DFT results

Formula  Case  Functional  Remark  Result
(01-12) GaF3 at the fivefold site  ligand transfer F* + HBr → Br* + HF, which hands Br to a top Ga atom (originally bonded to 5 F), A = 2.01 nm² per surface cell  r2SCAN+rVV10  not checked against measurements  energy of the separated products relative to the separated reactants -0.24 eV; reaction energy before product desorption, relative to the separated reactants -1.69 eV; E_des(product) 1.44 eV
amorphous-phase TiO2  reaction Ti-O + H2S → Ti-SH + H-O of one molecule with one Ti-O bond, mean value for 3 representative bonds  PBE0-D3(BJ) on r2SCAN+rVV10 geometries  the same calculation in r2SCAN+rVV10 missed its lab check on reaction energies; a learned potential made the glass; the search is unsure in glasses with a metal; many such bonds gave no path; at some sites the attacked bond doesn't fully break; at some sites it includes a lasting rearrangement of the glass  ΔE_rxn (vs. free molecule + empty glass, negative = favourable) 1.74 eV
the reaction cyclo[CH(SiI3)CHCHCHCH]* → cyclo[CH(SiI2)CHCHCHCH]* + I* on Ni/Si-terminated NiSi(010) (axes b < a < c)  -  r2SCAN+rVV10//rev-vdW-DF2  not checked against measurements; a bond is so stretched that an adsorbate may be little more than its pieces  ΔE_r (each adsorbed species calculated separately) -1.70 eV
amorphous-phase HfAl2O5  reaction Hf-O + H2 → Hf-H + H-O of one molecule with one Hf-O bond, a 2.07-Å bond chosen so that the product is low in energy, with 7 O on the attacked Hf and 2 Al plus 1 Hf on the leaving O at 103° and 104° to the bond  rev-vdW-DF2 on r2SCAN+rVV10 geometries  the same calculation in r2SCAN+rVV10 missed its lab check on reaction energies; a learned potential made the glass; other bonds change too; the search is unsure in glasses with a metal; the attacked bond doesn't fully break  ΔE_rxn (vs. free molecule + empty glass, negative = favourable) 0.74 eV
N2O* → N2* + O* on Ru(0001) already carrying 2.0 × 10¹⁴ CH2CHCHCH2/cm²  lateral cell area: 1.02 nm²  r2SCAN+rVV10//rev-vdW-DF2  not checked against measurements  ΔE_r (each adsorbed species calculated separately) -2.78 eV
bromine-assisted abstraction BH3* + Br* → BH2* + HBr* on Mo(321) precovered with 6.3 Br per nm²  lateral cell area: 1.11 nm²  optB88-vdW//rev-vdW-DF2  not checked against measurements  ΔE_r (each adsorbed species calculated separately) 1.43 eV
amorphous-phase InGaZnO4  reaction Ga-O + HBr → Ga-Br + H-O of one molecule with one Ga-O bond, reaction at Ga in 4-fold O coordination, cleaving a representative 1.84 Å bond to O that is linked to 2 Ga and 1 Zn at 118° and 122° to the cleaved bond  r2SCAN on r2SCAN+rVV10 geometries  the same calculation in r2SCAN+rVV10 missed its lab check on reaction energies; a learned potential made the glass; other bonds change too; the search is unsure in glasses with a metal; the molecule falls apart with no barrier; the attacked bond doesn't fully break; includes a lasting rearrangement of the glass  ΔE_rxn (vs. free molecule + empty glass, negative = favourable) 2.25 eV
fluorine-passivated Si(100)-2×1 surface with one fluorine atom on each dimer atom  etch step (*Ge)(*Si)(*SiF)SiF + F(g) → (*Ge)(*SiF)SiF2 + *Si• (F• breaking the Si-Si back bond; Ge in place of one of the site's Si neighbours), 1.18 nm² slab model  r2SCAN+rVV10  not checked against measurements  E(product) − E(separated reactants) -3.74 eV